| Formula | Symmetry | Case | Method | Remark | Result | observed |
|---|---|---|---|---|---|---|
| WMoSe4 | P-3m1 | Cl(Se) defect (site 2 of 4), 1 out of 24 | vdW-DF-cx | - | theoretical HOMO-LUMO energy gap ΔEHL 0.000 eV | - |
| In3AlGaP5 | Cm | (010)-oriented surface, 8.1-Å-thick slab | HSE06@PBE | - | theoretical min. direct gap 1.948 eV | - |
| AuCu4 | R-3m | (10-11)-oriented surface, 4.6-Å-thick slab | DFT (LDA) | - | work function 5.04 eV | - |
| Ga6Te3SeS2 | - | isolated sheet | DFT (LDA) | doubtful: it includes the strain energy of another functional's geometry | ΔE_mix vs. isostructural 2D Ga2TeSe and 2D Ga2TeS -2.068 meV per atom | - |
| Na2La2Si3O10 | I4/mmm | F substituting for O (site 2 of 4), 5% F | DFT (r2SCAN) | - | a 3.538 Å; lattice parameter c 29.46 Å; mean distance between the dopant and the closest atom 1.761 Å; relative change in volume per atom 0.878 % | - |
| W2MoS6 | Cm | isolated sheet, 2L | WC | - | theoretical min. direct gap 1.606 eV | - |
| ZnIn2TeSe3 | Cm | - | DFT (r2SCAN) | - | atomic volume 29.3 Å³/atom | - |
| Nb8As5P3 | P1 | - | PET-OMAD-S (machine-learned potential) | - | E_form -0.86 eV per atom | - |
| GaAl5N6 | P31m | (10-10) surface, 9.4 Å film | WC | - | theoretical energy band gap 2.90 eV | - |
| tungsten(IV) oxide | P2_1/c | - | DFT (r2SCAN) | - | N(E) within ~0.4 eV of EF 0.144 states/eV per atom | - |
| SnGe3Hf2N8 | Pm | - | PET-MAD-S 1.6 (machine-learned potential) | - | E_form -0.53 eV per atom | - |
| hcp titanium | - | (0001)-oriented surface, 6.8-Å-thick slab | optB88-vdW | - | N(E) within ~0.2 eV of EF 1.908 states/eV per atom | - |
| stannite Cu2CdSnS4 | I-42m | - | hybrid DFT (HSE06) | - | theoretical energy band gap 0.93 eV | band gap = 1.39 eV (tetragonal) |
| YInN2 | P-3m1 | O(N) defect (next to 3 In and 3 Y), with 16.7% oxygen | DFT (r2SCAN) | doubtful | theoretical width of the largest electronic gap close to EF 0.710 eV | - |
| BiInSb2Te6 | Cm | isolated sheet, 1L nanosheet | DFT (LDA) | doubtful | E_vac − E_VBM 5.30 eV | - |
| MgCdZn2O4 | P3m1 | v(Mg)× defect, 32-atom supercell | DFT-PBEsol | doubtful: the moment doesn't fit the electron count, so bands are partly filled on this k-mesh | cell spin magnetic moment 1.751 μB; largest local magnetic moment (spin contribution) 0.290 μB | - |
| HfTiGe2Si2 | F222 | (110)-oriented surface, 4.3-Å-thick slab | DFT (r2SCAN) | - | N(E) within ~0.2 eV of EF 0.452 states/eV per atom | - |
| TiCu | P-6m2 | - | DFT (LDA) | - | theoretical energy band gap 0.00 eV | - |
| ε-InSe | P-6m2 | - | DFT (LDA) | doubtful: it includes the strain energy of another functional's geometry | E_form -0.47 eV per atom | InSe (phase not stated): formation enthalpy = -28 kcal/mol (298 K) |
| 3C-elemental silver | - | (111)-oriented surface, 7.2-Å-thick slab | DFT-PBEsol | doubtful | N(E) within ~0.2 eV of EF 0.313 states/eV per atom | - |
| t-barium tin tetrafluoride | - | isolated sheet, 1L nanosheet | PBE+D3 | - | cleavage energy Ecl 0.21 J/m2 | - |
| In4As3P | P-43m | Si substituting for P, 1 in 4 | DFT (LDA) | doubtful: it includes the strain energy of another functional's geometry | energy of substitution 1.37 eV | - |
| Li3Cd | Fm-3m | (110)-oriented surface, 9.3-Å-thick slab | PBEsol+D3 | - | N(E) within ~0.2 eV of EF 0.556 states/eV per atom | - |
| CoRu3 | Pm-3m | - | AM05 | doubtful: it includes the strain energy of another functional's geometry | mixing energy relative to Co and Ru in the Fm-3m structure 40.63 meV per atom | - |
| NiPdGeSi | Pm | - | PET-OMat-S (machine-learned potential) | - | E_form -0.37 eV per atom | - |
| C54 titanium disilicide | Fddd | - | DFT-PBEsol | - | N(E) within ~0.2 eV of EF 0.363 states/eV per atom | - |
| TiMo2NbS8 | P3m1 | - | SCAN | - | N(E) within ~0.4 eV of EF 0.283 states/eV per atom | - |
| 1T-SnSe2 | P-3m1 | sheet, 1 layer | PET-OMat-S+D3(BJ) (machine-learned potential) | - | cleavage energy Ecl 0.36 J/m2 | - |
| Zr3O | P6_322 | v(O)× defect, supercell size: 24 atoms, chemical potential limit: O-rich | MACE-MPA-0 (machine-learned potential) | - | formation energy E_f 5.83 eV | - |
| Al4As2S3 | P-6m2 | - | DFT-PBE | doubtful | N(E) within ~0.4 eV of EF 0.215 states/eV per atom | - |
| m-gallium(II) telluride | - | isolated sheet, 1L nanosheet | PBE+D3(BJ) | - | E_form -0.24 eV per atom | - |
| MgY2Te4 | P-6m2 | neutral Y vacancy, 28-atom cell, from the pure elements | PET-OMat-S (machine-learned potential) | - | formation energy E_f 4.45 eV | - |